Computed values

formula; space group; system; functional; theoretical band-gap energy [eV]
NiCo₃Ge₃Si; R3; -0.8% equibiaxial strain in (101̄0); HSE06; 0.00